Computed values

Crystal; Symmetry; System; Method; Remark; Result; observed
trigonal Ga2Zn2MgBa(11-20) surface; P-3m1; thickness t = 8.8 Å; r2SCAN; -; density of states within about 0.2 eV of the Fermi level 0.499 states/eV per atom; -
tetragonal Nb2Ba3S7; I4/mmm; neutral sulfur self-interstitial, simulation box of 24 atoms; HSE06; -; density of states within about 0.4 eV of the Fermi level 0.224 states/eV per atom; -
monoclinic PdPt2Ge; C2/m; -; r2SCAN; -; volume 15.2 Å³ per atom; -
monoclinic Mo2W2Si6GeC9; Pm; near configuration; rev-vdW-DF2; doubtful: it includes the strain energy of another functional's geometry; interaction energy of the pair (negative for attraction) -1.035 eV; -
hexagonal Co(0001) surface; P6/mmm; thickness t = 11.2 Å; HSE06; doubtful: it includes the strain energy of another functional's geometry; surface energy 1.32 J/m²; Co (Fm-3m): mean surface energy 1.95 J/m² (solid at melting point)
Zn2In2S5; R3m; sheet, 1 layer; rev-vdW-DF2; -; cleavage energy 0.75 J/m²; -
LaPd2GaGe; P4/nmm; (100) surface, 6.5 Å film; PBEsol; -; surface energy 1.30 J/m²; -
tetragonal FeMnCaGe2(100) surface; I-4m2; thickness t = 5.8 Å; r2SCAN; -; "density of states within about 0.2 eV of the Fermi level 0.475 states/eV per atom; spin polarisation near the Fermi level -19.45 %; largest spin moment on one atom 3.396 μB"; -
monoclinic Ni3SnS2Se2; C2; neutral missing sulfur atom, simulation box of 32 atoms; r²SCAN+SOC; -; density of states within about 0.4 eV of the Fermi level 0.796 states/eV per atom; -
trigonal Pb2SrTe3; P-3m1; -; r2SCAN; -; volume 36.0 Å³ per atom; -
monoclinic Y8C4Bi; C2/m; neutral missing carbon atom (site 2 of 2), simulation box of 26 atoms; r2SCAN; -; "mean outward shift of the defect site's first shell of neighbours 0.093 Å; largest shift of a host atom 0.133 Å"; -
Pb5Se2Te3; Immm; (100) surface, 4.4 Å film; HSE06; doubtful: the cells may differ in a second way, such as a distortion that only some of them made, so their differences needn't come from the stated change; ionization potential 4.83 eV; -
monoclinic Al2Ga3In2N7; Cm; -; r2SCAN; -; "lattice constant a 10.81 Å; lattice constant b 3.244 Å; lattice constant c 9.756 Å"; -
BaSr3Ca4Bi4S2; Amm2; -; r2SCAN; -; energy of formation -1.51 eV per atom; -
orthorhombic perovskite InYO3(100) surface; -; thickness t = 8.7 Å; MACE-MPA-0 (machine-learned potential); -; surface energy 1.19 J/m²; -
rhombohedral Zn2HgMgTe4; R3m; neutral missing zinc atom (site 2 of 2), simulation box of 32 atoms; r2SCAN; -; "mean outward shift of the defect site's first shell of neighbours -0.083 Å; largest shift of a host atom 0.144 Å"; -
NaLa2TlSe4; P2/m; -; PBEsol; -; mean distance from Se to its 6 nearest neighbours 3.099 Å; -
Sn4Rh3; -; (100) surface slab, ~12 Å thick; WC; doubtful; density of states within about 0.2 eV of the Fermi level 0.480 states/eV per atom; -
orthorhombic ordered Hf1.5Ti0.5N; Amm2; neutral missing nitrogen atom (next to 4 Hf and 2 Ti), 24-site supercell, all Δμ = 0 relative to the elemental phases; PBEsol; -; defect formation energy 4.44 eV; -
ScTiNi; P-62m; -; SevenNet-0 (machine-learned potential); -; energy of formation -0.37 eV per atom; -
orthorhombic Cu2TlCsCl4(010) surface; I222; thickness t = 7.9 Å; vdW-DF2; -; electron affinity 3.15 eV; -
tetragonal SnTl2MgS4; I-42m; germanium-for-tin substitution, site fraction 1/4; HSE06; -; substitution energy -0.02 eV; -
orthorhombic Ga2ScYLa; F222; -; r2SCAN; -; volume 25.9 Å³ per atom; -
Ti3TaC2; R-3m; -; r²SCAN+SOC; -; density of states within about 0.4 eV of the Fermi level 0.656 states/eV per atom; -
FeCo6Ga5; Cmmm; -; PBEsol; without LO-TO splitting; top optical phonon 284 cm⁻¹; -
LaMn2Al2C; P4/mmm; neutral C-on-Al antisite, 24-atom cell; r2SCAN; -; "mean outward shift of the defect site's first shell of neighbours -0.130 Å; largest shift of a host atom 0.164 Å"; -
orthorhombic InV5B2; Immm; -; PBEsol; -; "transverse speed of sound in a polycrystal 3.235 km/s; elastic Debye temperature 464.7 K"; -
tetragonal CoFe3(100) surface; P4/nmm; thickness t = 4.2 Å; HSE06; -; net moment 2.83 μB per atom; -
gupeiite (Fe3Si); -; -; TM; -; theoretical band gap 0.00 eV; band gap 0 eV (metallic, no gap)
cubic AlZnY2(110) surface; Fm-3m; thickness t = 5.0 Å; HSE06; -; density of states within about 0.2 eV of the Fermi level 0.710 states/eV per atom; -
monoclinic Ni2Fe2ZrHf7As4; Cm; -; HSE06; -; density of states within about 0.4 eV of the Fermi level 0.477 states/eV per atom; -
SrZnOTe; P63mc; (11-20) surface, 10.4 Å film; r2SCAN; -; electron affinity 1.98 eV; -